First-principles data

r²SCAN+rVV10 gives the ligand transfer O* + SO2Cl2 → O-SO2Cl* + Cl*, which hands Cl to a top Sc atom (originally bonded to 5 O) on bare bixbyite Sc2O3(111) (1.67 nm² cell) (remark: not checked against measurements; the ligand ends on another atom) an energy of the product relative to the separated reactants of -3.30 eV and a ΔE (separated reactants → product, best site) of -3.60 eV. RPBE//rev-vdW-DF2 predicts that the reaction HCOOH* → CHOH* + O* on Ru(10$\bar{1}$5) precovered with 0.6 p-cymene per nm² (1.69 nm² cell, cymene: p-cymene) (remark: not checked against measurements; an adsorbed state may be short-lived; the search may have missed a lower arrangement of the layer) has a Δ$_r$E for separately adsorbed species of -0.82 eV. optB88-vdW//rev-vdW-DF2 predicts that the dissociation of adsorbed CH$_3$CO into adsorbed CH$_3$C and O on Ir(100) (remark: not checked against measurements) has a Δ$_r$E for separately adsorbed species of -0.07 eV. RPBE//rev-vdW-DF2 predicts that the reaction Hf(MeCp)* → Hf* + (MeCp)* on Hf/N-terminated HfN(100) (remark: this method puts whole depositions too far uphill) has a Δ$_r$E for separately adsorbed species of 1.81 eV. r²SCAN+rVV10 predicts that the etch step (*P)2(*PH)InCl → the surface without it + InCl(g) (InCl leaving; once the site has reacted with 1 HCl) on InP(110) at zero adsorbate coverage (1.47 nm² cell) (remark: not checked against measurements) has a reaction energy with the separated products as the final state of 2.95 eV. ωB97M-V//r²SCAN+rVV10 gives the ligand transfer Cl* + Htfac → tfac* + HCl (tfac = trifluoroacetylacetonate), which hands tfac to a top Cu atom (originally bonded to 3 Cl) on CuCl(110) (1.60 nm² cell) (remark: not checked against measurements; the whole slab distorted, so it may not be the real surface) a ΔE$_r$ between separated reactants and separated products, surface in its lowest-lying structure found of 0.70 eV. HSE06-D3(BJ)//r²SCAN+rVV10 with a CCSD(T) cluster correction gives the etch step (*N)2(*NH)SiCl + HCl(g) + H2O(g) → (*N)2SiCl2···*NH2 + H2O(g) (HCl adding across the Si-N back bond (to *NH), with H2O as the proton's relay) on β-Si$_3$N$_4$(0001) with a mixed termination of 6.0 NH and 6.0 Cl per nm² (1.50 nm² cell) (remark: not checked against measurements; the by-product is still bonded) an adsorbed product complex energy with respect to the isolated reactants of 1.63 eV and an E$_{des}$ of the gaseous product of 0.24 eV. r²SCAN+rVV10 gives the reaction B-N + HBr → B-Br + H-N of one molecule with one B-N bond in sp²-bonded a-BN (mean over 3 typical bonds) (remark: this method missed its lab check on reaction energies; the glass is a bond-switching model; many such bonds gave no path; at some sites the attacked bond doesn't fully break) an energy of the product minus that of the free molecule plus the empty glass of 1.39 eV. rev-vdW-DF2 gives the reaction NH* + O* → OH* + N* on Al-terminated Ni$_2$Al$_3$(10$\bar{1}$1) (remark: not checked against measurements) a Δ$_r$E for separately adsorbed species of 0.33 eV. optB88-vdW//rev-vdW-DF2 gives the reaction CH3CH2CH2* → CH3CHCH2* + H* on Si/Ti-terminated C54-TiSi2(131) (axes a < b < c) (remark: not checked against measurements) a Δ$_r$E for separately adsorbed species of 0.22 eV. RPBE//r²SCAN+rVV10 gives the etch step *La + *OH + HF(g) → *La-F + H2O(g) (HF turning OH into H2O; once the site has reacted with 1 HF) on h-La$_2$O$_3$(0001), bare (1.20 nm² cell) (remark: not checked against measurements) an E(separated products) − E(separated reactants) of -0.75 eV. r²SCAN+rVV10//rev-vdW-DF2 predicts that CH$_3$NH$_2$* → CH$_3$NH* + H* on the Mo/Si-terminated (110) surface of tetragonal MoSi$_2$ (remark: not checked against measurements) has a Δ$_r$E for separately adsorbed species of 0.20 eV. optB88-vdW//rev-vdW-DF2 gives the dissociation of adsorbed CH$_2$CH(CH$_2$)O into adsorbed CH$_2$CH(CH)O and H on Pt(111) (remark: not checked against measurements) a Δ$_r$E for separately adsorbed species of 0.66 eV. optB88-vdW//rev-vdW-DF2 predicts that adsorbed ZrF$_2$ reacting with adsorbed H to give adsorbed ZrF plus adsorbed HF on the ZrSi$_2$(021) surface (axes c < a < b) terminated by Si (remark: this method puts whole depositions too far uphill) has a Δ$_r$E for separately adsorbed species of 1.89 eV. HSE06-D3(BJ)//r²SCAN+rVV10 predicts that the reaction O-H* + O-TaCl4* → (O)2TaCl3* + HCl (later ligand exchange; following O-H* + TaCl5 → O-TaCl4* + HCl; the grafted Ta is bonded to one O of the surface; one surface proton has also moved) on a-Ta$_2$O$_5$ surface, OH coverage 4.7 nm⁻² (1.27 nm² cell) (remark: not checked against measurements; may be largely strain; one patch of a glass that a learned potential made) has an energy change of reaction, final state = separated products of 0.55 eV and a ΔE$_r$ to the adsorbed product state, prior to desorption of 0.64 eV. HSE06-D3(BJ)//r²SCAN+rVV10 with a CCSD(T) cluster correction predicts that the reaction SnH3* + H* → SnH2* + H2(g) (elimination from an adsorbed fragment; the group's H leaves with the other site's H) at two bonded surface atoms (Si-SnH3 and Si-H) on otherwise H-covered Si(110) (1.25 nm² cell) (remark: not checked against measurements; the path's product lies well above the lowest) has an energy of reaction including desorption of the gaseous product of 2.10 eV, a surface reaction energy before desorption of the gaseous product of 2.01 eV and a ΔE$_{des}$ (gaseous product) of 0.09 eV. RPBE//rev-vdW-DF2 predicts that the reaction CH4* → CH3* + H* on Si-terminated NbSi2(10-12) precovered with 3.9 Cl per nm² (1.53 nm² cell) (remark: not checked against measurements) has a Δ$_r$E for separately adsorbed species of -0.01 eV. rev-vdW-DF2 gives AlH(CH$_3$)$_2$(ads) → Al(CH$_3$)$_2$(ads) + H(ads) on Al-terminated RuAl(100), CO-precovered at 11.2 nm⁻² (1.07 nm² cell) (remark: this method puts whole depositions too far uphill; an adsorbed state may be short-lived; the layer rearranges into a higher form than its reference, and a lower one may exist) a Δ$_r$E for separately adsorbed species of 0.48 eV. r²SCAN+rVV10 predicts that the reaction La-O + HCl → La-Cl + H-O of one molecule with one La-O bond in amorphous LaAlO3 (at one 2.5 Å bond picked for a low transition state, with the attacked La bonded to 6 O, and the leaving O to 1 Al and 3 La at angles of 91°, 111° and 141° to the bond) (remark: this method missed its lab check on reaction energies; a learned potential made the glass; other bonds change too; the search is unsure in glasses with a metal; the molecule falls apart with no barrier) has an energy of the product minus that of the free molecule plus the empty glass of -1.11 eV. optB88-vdW//rev-vdW-DF2 predicts that the reaction Sc(MeCp)2* → Sc(cyclo[C(CH2)CHCHCHCH])(MeCp)* + H* on Sc/Si-terminated ScSi(010) (axes c < a < b) (remark: this method puts whole depositions too far uphill) has a Δ$_r$E for separately adsorbed species of -0.06 eV. r²SCAN+rVV10 gives the etch step (*NH)2(*O)SiF + H2O(g) → (*NH)2SiF(OH) + *OH (H2O breaking the Si-O back bond) on amorphous Si$_2$N$_2$O with NH$_2$, OH and NH surface densities of 1.7, 3.4 and 3.4 nm⁻², respectively (at the Si that starts bonded to F at 1.59, O at 1.64, N at 1.69 and N at 1.71 Å, whose 1.64 Å bond breaks, 1.18 nm² cell) (remark: not checked against measurements; its edge-sharing tetrahedra may be unusually reactive; one patch of a glass that a learned potential made; one site of one small amorphous model; the surface is metastable, as it has a lower form) an energy change on forming the product from the separated reactants of -0.61 eV. optB88-vdW//rev-vdW-DF2 gives H loss from adsorbed SiH$_3$CH$_3$ to give SiH$_2$CH$_3$* and H* on the Ni/Si termination of NiSi(111) after preadsorption of 5.2 CH$_3$/nm² (1.16 nm² cell) (remark: not checked against measurements) a Δ$_r$E for separately adsorbed species of 0.11 eV. HSE06-D3(BJ)//r²SCAN+rVV10 gives the reaction CH3* + H* → CH2* + H2(g) (elimination from an adsorbed fragment; the group's H leaves with the other site's H) at the two atoms of one dimer (Si-CH3 and Si-H) on otherwise H-passivated 3C-SiC(001)-2×1 (1.52 nm² cell) (remark: not checked against measurements) a ΔE$_r$ to the adsorbed product state, prior to desorption of 3.55 eV. r²SCAN+rVV10//rev-vdW-DF2 predicts that H$_2$O$_2$(ads) → 2 OH(ads) on Rh(111) with 11.9 preadsorbed O atoms per nm² (1.01 nm² cell) (remark: not checked against measurements; the slab's lower magnetic state isn't used) has a Δ$_r$E for separately adsorbed species of -1.38 eV.